Simulation summary

Boltzmann equation in r2SCAN+rVV10 gives MgBr2 in P-3m1 (temperature: 300) an average lattice thermal conductivity at 300 K from the Boltzmann transport equation with r2SCAN of 4.45 W/m-K, a lattice contribution to the thermal conductivity along the least conducting axis at 300 K, calculated by solving the BTE with the r²SCAN functional of 0.95 W/m-K, a lattice thermal conductivity anisotropy κ_max/κ_min at 300 K (dispersion-corrected r2SCAN) of 6.5, a mean relative phonon linewidth at 300 K (dispersion-corrected r2SCAN) of 4.2 % and a wave-like tunneling fraction of the lattice thermal conductivity at 300 K from the Boltzmann transport equation with r2SCAN of 2.00 %.
r2SCAN+rVV10 predicts that InGeSe3 in No. 162 has a calculated density of 5.50 g/cm3, a signed distance to the hull of all other phases (positive above) of -41 meV/atom and an atomization energy per atom of 3.48 eV per atom.
r2SCAN+rVV10 gives MgSb2 (magnesium antimonide) in No. 71 a heat of formation of -0.13 eV per atom.
Eliashberg theory (on r2SCAN's linear response, with PBEsol's spin-orbit correction) gives CuSiTe2 in No. 156 (spin-orbit: if heavy) a coherence length ξ of the defect-free superconductor from r2SCAN, with any correction for spin-orbit interaction of 765 nm and an electron–phonon coupling constant times mean square phonon energy (r2SCAN, including any spin–orbit correction) of 119 meV².
r²SCAN gives CoAlO3 (cobalt aluminum oxide) in No. 148 a computed VBM–CBM gap of 2.15 eV.
r2SCAN+U predicts that nickel dichromate in No. 14 has a calculated density of 3.00 g/cm3 and a signed distance to the hull of all other phases (positive above) of 23 meV/atom.
a thermal average over PBEsol's bands (fitted to HSE06's) gives SiC in Pnnm (carriers: holes) a conductivity effective mass of holes from the HSE06 band structure of 1.149 m0.
r²SCAN gives K4ZnO3 (potassium zinc oxide) in No. 9 an atomic volume of 20.4 Å^3/atom.
HSE06, on the structure from r2SCAN+U, of the electrons alone, at long wavelengths predicts that MnV5O12 (manganese vanadium oxide) in No. 6 has an index of refraction (n) of 2.830 and a birefringence magnitude of 0.105.
r²SCAN gives HfZr2Ta2O11 (hafnium zirconium tantalum oxide) in No. 5 (temperature: 300) a κL along c at 300 K (r2SCAN-BTE) of 2.20 W/m-K.
r²SCAN predicts that HgGe2Si20P6H6 in No. 148 has a heat of formation of -0.02 eV per atom.
r²SCAN predicts that VNiB3 (vanadium nickel boride) in No. 63 (remark: the magnetic order is undecided) has a net magnetization of 0.00 μ_B/atom.
r2SCAN+rVV10 gives Be2SiTe4 in No. 121 a calculated density of 4.78 g/cm3, a signed distance to the hull of all other phases (positive above) of 140 meV/atom and an atomization energy per atom of 3.39 eV per atom.
PBEsol predicts that Ba4Ni3H12 in Im-3m has a calculated density of 5.44 g/cm3, a signed distance to the hull of all other phases (positive above) of -6 meV/atom and a total DOS at the Fermi energy of 0.19 per eV per atom.
perturbation theory (r2SCAN) gives osmium disilicide in No. 64 (temperature: 900, bands: hse06, carriers: electrons, doping: 19) an electronic dielectric constant supplied to AMSET of 15.4.
HSE06 gives MgNi3O7 (magnesium nickel oxide) in No. 148 (temperature: 300) a κL along c at 300 K (HSE06, phonon BTE) of 10.45 W/m-K.
r²SCAN gives Al2Ti3Si2O13 in P31m a computed smallest direct gap of 2.93 eV.
r2SCAN's bands fitted to HSE06's (with spin-orbit coupling) gives PtSbAs in No. 198 (temperature: 900, bands: hse06, carriers: holes, doping: 19) a band gap used in the calculation (HSE06 with spin-orbit coupling) of 0.36 eV.
r2SCAN+U predicts that sodium ferrate in No. 63 has a bulk elastic modulus of 45 GPa.
HSE06 predicts that Tb4Na5Si4O16F in No. 82 (remark: 4f levels left out) has a computed smallest direct gap of 6.67 eV.
r²SCAN predicts that the (10-11) surface of Li4CuGa2 in R-3m has a specific surface energy of 0.66 J/m².
Boltzmann equation in PET-MAD, on a structure that the potential relaxed and DFT didn't gives ZnAl4As4Se in R3m (temperature: 300) an off-diagonal share of the lattice thermal conductivity at 300 K in an MLIP-based BTE calculation of 0.69 %, a relative weight of the four-phonon channel in the scattering of phonons that carry heat, from MLIP-based Boltzmann transport at 300 K of 12.0 %, a MLIP-BTE mean free path Λ50 at 50% thermal conductivity accumulation at 300 K of 127.5 nm, a lattice thermal conductivity along the a axis at 300 K from the Boltzmann transport equation with a machine learning interatomic potential of 27.20 W/m-K, a κ_lat along the b axis at 300 K from the phonon Boltzmann equation with a machine-learned potential of 27.20 W/m-K and a κL,c(300 K) from MLIP + phonon BTE of 16.74 W/m-K.
r2SCAN+U predicts that CsCuO in I41/acd has a calculated density of 4.65 g/cm3.
r2SCAN+rVV10 predicts that Ba8O7 in Fm-3m has a calculated density of 5.96 g/cm3, a signed distance to the hull of all other phases (positive above) of 45 meV/atom, an atomization energy per atom of 5.11 eV per atom and a total DOS at the Fermi energy of 0.21 per eV per atom.
Boltzmann equation in r2SCAN+rVV10, with Cs's mass set to 39.1 gives CsNaSn2Sb2 in P3m1 (temperature: 300, mass of: Cs, mass: 39.1) a relative coherence contribution to the lattice thermal conductivity at 300 K (BTE, r2SCAN, one element's mass changed) of 9.48 %, a four-phonon contribution to the total scattering rate of heat-carrying phonons at 300 K with one element's mass modified (BTE, r2SCAN) of 15.9 %, a phonon MFP at 50% κL accumulation at 300 K from the r2SCAN BTE with the atomic mass of one element modified of 19.5 nm, a κL along a at 300 K (BTE, r2SCAN, one element's mass modified) of 1.38 W/m-K, a κL along b at 300 K (r2SCAN, phonon BTE, modified mass for one element) of 1.38 W/m-K and a r²SCAN Boltzmann transport lattice thermal conductivity κ_lat along c at 300 K with an artificial mass for one element of 0.79 W/m-K.
r²SCAN gives Ba6Y2Al4O15 (barium yttrium aluminum oxide) in No. 13 an elastic shear modulus of 59 GPa and a Young's modulus (Y) of 150 GPa. Experiment gives Ba6Y2Al4O15 (phase not stated) a shear modulus of 52.9 GPa (ceramic) and a Young's modulus of 132.7 GPa (ceramic).
r²SCAN gives Li4CuZnSi2 (lithium copper zinc silicide) in No. 122 a smallest principal plasma frequency ħω_p of 5.31 eV, an ωp,mid/ωp,max (principal values) of 0.96, a total solar absorptance of a smooth, flat surface of 43 %, a visible light transmission (VLT) at 10 nm film thickness of 74 %, a Q_LSP (−ε′/ε″) at 633 nm of 0.00 and a spectral reflectance at 633 nm of 12 %.
B3LYP gives alpha-quartz germanium dioxide a computed VBM–CBM gap of 5.51 eV. In experiments on it, the band gap is 6.6 eV (hexagonal, quartz type).
r²SCAN predicts that Li2V3Se4 in P-3m1 (temperature: 300) (remark: without scattering by spins) has a phonon thermal conductivity κph in the direction where it is highest, from the Boltzmann equation with r2SCAN at 300 K of 8.02 W/m-K, an isotope-pure κph at T = 300 K, averaged over directions (BTE, r2SCAN) of 7.67 W/m-K, a lattice contribution to the thermal conductivity along a at 300 K (Boltzmann transport, r2SCAN functional) of 8.02 W/m-K, a lattice thermal conductivity along the b axis at 300 K (BTE, r2SCAN) of 8.02 W/m-K and a κL along c at 300 K (r2SCAN-BTE) of 6.12 W/m-K.
r²SCAN gives TiVB2 (titanium vanadium boride) in No. 38 a 300 K resistivity of 8-nm-wide square nanowires calculated with the r²SCAN functional of 14.3 μΩ cm.
r²SCAN gives ZnGa4N5 (zinc gallium nitride) in No. 82 an elastic shear modulus of 80 GPa and a Young's modulus (Y) of 210 GPa.
HSE06+D3 gives CaAl2As2 in R-3m a net magnetization of 0.00 μ_B/atom.